Simulation summary

1. Ruddlesden-Popper Ba$_2$RuO$_4$(001) surface, film thickness 6.7 Å: DFT (PBEsol) γ$_{surf}$ 0.45 J/m²
2. TaMoO4 in P21/c, (001) surface, 5.0 Å film: PET-MAD-S 1.6 (machine-learned potential) γ$_{surf}$ 1.43 J/m²
3. Ti2ZrCN2 in P3m1, (11-20) surface, 4.6 Å film: DFT (PBEsol) γ$_{surf}$ 3.20 J/m²
4. rhombohedral ordered Cd$_{0.6}$Hg$_{0.4}$S$_{0.6}$Se$_{0.4}$(11$\bar{2}$0) surface in R3m, #160, film thickness 4.3 Å: r2SCAN meta-GGA γ$_{surf}$ 0.27 J/m²
5. hexagonal CoZn(11$\bar{2}$0) surface in P$\bar{6}$m2, #187, film thickness 6.4 Å: DFT (PBEsol) γ$_{surf}$ 1.77 J/m²
6. Bi3AlGa2 in #119, (1 0 0) face, 6.7 Å thick layer: DFT (PBEsol) γ$_{surf}$ 0.45 J/m²
7. trigonal Fe$_2$VN$_3$(11$\bar{2}$0) surface in P3m1, #156, film thickness 4.5 Å: DFT (PBE) (remark: doubtful: it includes the strain energy of another functional's geometry) γ$_{surf}$ 1.52 J/m²
8. orthorhombic ordered Ga$_{0.5}$Al$_{0.5}$P(100) surface in Pmn2$_1$, #31, film thickness 3.8 Å: DFT (PBE) (remark: doubtful: it includes the strain energy of another functional's geometry) γ$_{surf}$ 0.66 J/m²
9. tetragonal barium tritelluride(100) surface in P$\bar{4}$2$_1$m, #113, film thickness 11.9 Å: DFT (PBEsol) γ$_{surf}$ 0.29 J/m²
10. AlB2-type lutetium disilicide(11$\bar{2}$0) surface, film thickness 10.2 Å: PET-OMat-S (machine-learned potential) γ$_{surf}$ 0.67 J/m²
11. cubic elemental ruthenium(001) surface in Fm$\bar{3}$m, #225, film thickness 15.1 Å: DFT (PBEsol) γ$_{surf}$ 3.48 J/m²
12. hexagonal ordered Ta$_{0.5}$Nb$_{0.5}$N(11$\bar{2}$0) surface in P$\bar{6}$m2, #187, film thickness 7.4 Å: DFT (PBEsol) (remark: doubtful: it includes the strain energy of another functional's geometry) γ$_{surf}$ 3.03 J/m²
13. α-tungsten diphosphide(100) surface, film thickness 7.4 Å: AM05 (remark: doubtful: it includes the strain energy of another functional's geometry) γ$_{surf}$ 1.83 J/m²
14. trigonal Sn$_3$SeTe$_2$(11$\bar{2}$0) surface in P$\bar{3}$m1, #164, film thickness 8.7 Å: PBE+rVV10L (remark: doubtful: it includes the strain energy of another functional's geometry) γ$_{surf}$ 0.39 J/m²
15. orthorhombic ordered Ge$_{0.5}$Si$_{0.5}$O$_2$(010) surface in Cmmm, #65, film thickness 9.2 Å: DFT (PBEsol) γ$_{surf}$ 1.26 J/m²
16. CuPt-ordered In$_{0.5}$Al$_{0.5}$P(11$\bar{2}$0) surface in R3m, #160, film thickness 8.0 Å: DFT (PBE) (remark: doubtful: it includes the strain energy of another functional's geometry) γ$_{surf}$ 0.66 J/m²
17. face-centered cubic gold(111) surface, film thickness 7.2 Å: EAM (force field) γ$_{surf}$ 0.79 J/m²; vs experiment: Au (Fm-3m): mean surface energy = 1.41 J/m² (near melting point)
18. PtPdSi2 in Pmc21, (010) surface, 12.2 Å film: DFT (PBE) γ$_{surf}$ 1.86 J/m²
19. Sb4Te3Se3 in Cm, (010) surface, 6.2 Å film: DFT-LDA γ$_{surf}$ 0.46 J/m²
20. trigonal GaAl$_2$As$_2$P(11$\bar{2}$0) surface in P3m1, #156, film thickness 5.9 Å: PBEsol+D3(BJ) (remark: doubtful: it includes the strain energy of another functional's geometry) γ$_{surf}$ 1.13 J/m²
21. HfZrVN3 in P3m1, (11-20) surface, 4.7 Å film: DFT (PBE) (remark: doubtful) γ$_{surf}$ 2.44 J/m²
22. monoclinic PdNiGe$_2$(010) surface in P2$_1$/m, #11, film thickness 7.0 Å: PET-OMat-S (machine-learned potential) γ$_{surf}$ 1.12 J/m²
23. tetragonal ordered MgS$_{0.5}$Se$_{0.5}$(110) surface in P4/mmm, #123, film thickness 8.0 Å: DFT (PBEsol) γ$_{surf}$ 0.44 J/m²
24. orthorhombic Ta$_3$Ge$_4$Si$_2$(001) surface in C222, #21, film thickness 20.0 Å: DFT-LDA (remark: doubtful: it includes the strain energy of another functional's geometry) γ$_{surf}$ 2.09 J/m²